r²SCAN+rVV10 run on SiH3(NMe2) adsorbed on bare diamond(100), with symmetric dimers (2×1), coverage 0.99 per nm², intact (remark: a lower magnetic state wasn't used; at best metastable, as a reacted form is lower in r2SCAN+rVV10) finished: Bader charge on the adsorbate (net, positive for electron loss) = 0.08 e, adsorbate-induced shift of the vacuum level = -0.56 eV
r2SCAN run on zinc-blende InP [F-43m], P on In's site next to a vacancy of In, charge -1, Cs symmetry, local vibrational mode: the 6th highest of 10 found about its light atoms, mostly of atoms other than the defect's P, in a phonon gap (remark: further local modes may be missing) finished: fraction of the mode's kinetic energy on a P atom 2.29 Å from the defect P (smaller fraction of 2 such atoms) = 0.05
HSE06+D3(BJ)//r²SCAN+rVV10 run on Fe_6 on single-layer MoTe2, unreacted with the surface (remark: the same calculation in r2SCAN+rVV10 missed its lab check; a larger cell may hold a lower, longer shape; the flat form isn't level) finished: energy of the heaped or upright form relative to the flat-lying form = 0.09 eV
r²SCAN+rVV10 run on Fe_2 on O-terminated TiN(111), O filling every site of the next N layer, lowest heaped or upright form (remark: an idealized termination) finished: min. d(Fe–Fe), intracluster = 2.25 Å, shortest distance to a surface O atom = 1.99 Å, cluster charge by Bader (QTAIM) partitioning = 1.16 e, cluster-projected net spin moment, Hirshfeld scheme = 7.3 μB, E_adh (vs. isolated cluster at its as-adsorbed geometry, positive if bound) = 3.01 eV